Task: estimate the r2SCAN meta-GGA result for a Ga atom (bonded to 4 O at 1.83 to 1.86 Å) (the lower in coupling of 2 such) in amorphous InGaZnO4 (defect-free, quenched sample 1) (remark: such values missed their lab check; a learned potential made the glass).
Answer: ⁷¹Ga C_Q -10.3 MHz and EFG asymmetry parameter η 0.89

Q: What does LAK on r2SCAN geometries give for a Ga atom (bonded to 5 O; 3.57 Å from the defect) at interstitial H (charge -1; as H on metal; nearest metals Ga at 1.5 Å, Ga at 2.3 Å, Ga at 3.0 Å, Ga at 3.4 Å and Ga at 3.5 Å) in a-Ga₂O₃ (remark: such values missed their lab check; a learned potential made the glass; usually not the lowest form at this charge; includes a lasting rearrangement of the glass)?
A: The ⁷¹Ga C_Q is -11.1 MHz.

Q: What does LAK on r2SCAN geometries give for a Ga atom (bonded to 5 O at 1.87 to 2.26 Å) in a-InGaO (In:Ga = 3:1) (pristine structure from quench run 1) (remark: such values missed their lab check; a learned potential made the glass)?
A: The ⁷¹Ga C_Q is -7.3 MHz.

Task: estimate the r2SCAN meta-GGA result for a Ga atom (bonded to 4 O; 3.89 Å from the defect) at an O vacancy holding one H (charge +1; as H on metal; the missing O was bonded to 3 Ga; nearest metals Ga at 2.0 Å, Ga at 2.2 Å, Ga at 2.7 Å, Ga at 3.0 Å and Ga at 3.3 Å) in a-InGaO (In:Ga = 1:5) (remark: such values missed their lab check; a learned potential made the glass; includes a lasting rearrangement of the glass).
Answer: ⁷¹Ga C_Q 19.0 MHz and EFG asymmetry parameter η 0.86

Task: estimate the HSE06 on r2SCAN geometries result for a Ga atom (bonded to 5 O; 2.96 Å from the defect) at interstitial H (charge -1; as a hydroxyl; nearest metals Ga at 2.5 Å, In at 2.5 Å, Ga at 2.6 Å, Ga at 3.0 Å and Ga at 3.0 Å) in amorphous phase of In-Ga-Zn-O with 2:3:1 cation stoichiometry (remark: such values missed their lab check; a learned potential made the glass; it may ionize in a larger cell; metals trap two of the electrons, and in HSE06 such forms are almost never as stable as charge +1).
Answer: ⁷¹Ga C_Q 9.6 MHz

Task: estimate the HSE06 on r2SCAN geometries result for a Ga atom (bonded to 4 O at 1.82 to 1.86 Å) in amorphous phase of In-Ga-Zn-O with 2:2:1 cation stoichiometry (pristine structure from quench run 1) (remark: such values missed their lab check; a learned potential made the glass).
Answer: ⁷¹Ga C_Q -15.1 MHz

Task: estimate the HSE06 on r2SCAN geometries result for a Ga atom (bonded to 5 O; 3.05 Å from the defect) at interstitial H (charge -1; as a hydroxyl; nearest metals Zn at 2.4 Å, In at 2.7 Å, In at 2.8 Å, Ga at 2.8 Å and Ga at 3.0 Å) in amorphous phase of In-Ga-Zn-O with 1:3:2 cation stoichiometry (remark: such values missed their lab check; a learned potential made the glass; it may ionize in a larger cell; metals trap two of the electrons, and in HSE06 such forms are almost never as stable as charge +1).
Answer: ⁷¹Ga C_Q 19.8 MHz